## low-cristobalite SiO2(101) with 4.9 OCH3 per square nanometre, etch step (*O)3Si(OCH3) + HF(g) → (*O)3SiF + CH3OH(g) (HF replacing OCH3), cell area 1.63 nm²
HSE06-D3(BJ)//r2SCAN+rVV10 with a ωB97M-V cluster correction results
remark: not checked against measurements
adsorption energy E_ads before reaction (negative = exothermic): -0.44 eV
overall reaction energy (isolated reactants to isolated products): -0.25 eV
reaction energy from separated reactants to adsorbed products: -0.61 eV
E_des of the gaseous product: 0.36 eV

## Si(100) 2×1 with both atoms of every dimer bearing one Cl, etch step (*Si)2(*SiCl)GeCl + Cl(g) → (*Si)(*SiCl)GeCl2 + *Si• (Cl• breaking the Ge-Si back bond, from the Ge side; Ge in place of the reacting Si atom), 1.18 nm² supercell
HSE06-D3(BJ)//r2SCAN+rVV10 with a CCSD(T) cluster correction results
remark: not checked against measurements; without the halogen atom's spin-orbit coupling
E_ads before reaction (negative = bound): -0.06 eV
ΔE_rxn (separated reactants → product): -0.82 eV

## Ge(001)-(2×1) with all other surface sites capped by H, reaction SbCl3(g) → SbCl2* + Cl* (dissociative adsorption) at the two atoms of one dimer (bare Ge and bare Ge), 2.56 nm² supercell
HSE06-D3(BJ)//r2SCAN+rVV10 with a ωB97M-V cluster correction results
remark: not checked against measurements
E_ads before reaction (negative = bound): -0.68 eV
reaction energy ΔE, separated reactants → product: -2.41 eV